## rhombohedral KScSe2 (R3m, no. 160), (11-20) face, 9.8 Å thick film
HSE12s results
computed bandgap: 2.52 eV

## hexagonal TaMoN2 (P-6m2, no. 187), (11-20) face, 4.3 Å thick film
r2SCAN results
DOS within ~0.2 eV of EF: 0.509 states/eV per atom

## hexagonal Mo2S2SeTe (P-6m2, no. 187), neutral selenium vacancy, 36-atom host supercell
PBE0-1/3 results
computed widest band gap in the vicinity of the Fermi level: 1.335 eV
computed gap between the highest occupied and lowest unoccupied levels: 1.335 eV
total spin moment ms of the cell: 0.000 μ_B
maximum site-projected spin moment: 0.004 μ_B

## trigonal HfNbSnS6 (P312, no. 149)
rev-vdW-DF2 results
mean atomic volume: 22.0 Å^3/atom

## cubic CuIn4AlO8 (F-43m, no. 216), neutral copper on the indium site, 28-atom host supercell
HSE06 results
DOS within ~0.4 eV of EF: 0.085 states/eV per atom
spin polarisation near the Fermi level: -91.29 %
total spin moment ms of the cell: 2.032 μ_B
maximum site-projected spin moment: 0.712 μ_B

## cubic ZrPt3
r2SCAN results
DOS within ~0.2 eV of EF: 0.158 states/eV per atom
mean Fermi velocity ⟨vF⟩: 3.885 10⁵ m/s

## tetragonal Pt4Ni5 (I4/mmm, no. 139), (100) face, 3.9 Å thick film
HSEsol results
remark: doubtful: the cells may be in different spin or electronic states, so their differences needn't come from the stated change
DOS within ~0.2 eV of EF: 0.326 states/eV per atom
spin polarisation near the Fermi level: -17.69 %
maximum site-projected spin moment: 1.275 μ_B

## tetragonal CaLaZn (I4mm, no. 107), neutral calcium vacancy, 27-atom simulation cell, with respect to the elemental phases
HSE06 results
remark: doubtful: it includes the strain energy of another functional's geometry
defect formation energy: 1.79 eV

## tetragonal Ag2Cu3 (P4/nmm, no. 129)
PBEsol results
lowest optical phonon frequency at Γ (imaginary shown as negative): 54.38 cm-1

## tetragonal VNi12Sb3 (P4/mmm, no. 123), substitutional aluminum on the nickel site (site 5 of 5), 8.33% Al-doped
PBEsol results
DOS within ~0.4 eV of EF: 0.788 states/eV per atom

## cubic Cs2TlRhCl6 (Fm-3m, no. 225), substitutional bromine on the chlorine site, 1-in-24 replacement
SOGGA11-X results
computed widest band gap in the vicinity of the Fermi level: 5.639 eV
computed gap between the highest occupied and lowest unoccupied levels: 5.639 eV

## InGa2AlAs4 (Amm2), Zn substituting for Al, 1 in 4
PBEsol results
ΔE_sub: 0.89 eV

## cubic Ag3VSe4 (P-43m, no. 215), neutral selenium vacancy, 32-atom host supercell
OFR2 results
computed widest band gap in the vicinity of the Fermi level: 0.751 eV
computed gap between the highest occupied and lowest unoccupied levels: 0.751 eV

## tetragonal UNiGa5 (P4/mmm, no. 123), neutral nickel on the gallium site (12-fold site), 28-atom host supercell
PBEsol results
remark: not the ground state
DOS within ~0.4 eV of EF: 1.007 states/eV per atom
spin polarisation near the Fermi level: 34.64 %
maximum site-projected spin moment: 0.899 μ_B

## monoclinic TaNbAsP (Pc, no. 7), substitutional vanadium on the tantalum site (site 1 of 2), 1-in-8 replacement
r2SCAN results
ΔE_sub: 0.48 eV

## cubic Fr2LaAgBr6 (Fm-3m, no. 225), substitutional selenium on the bromine site, 1-in-18 replacement
PBEsol results
total spin moment ms of the cell: 1 μ_B
maximum site-projected spin moment: 0.292 μ_B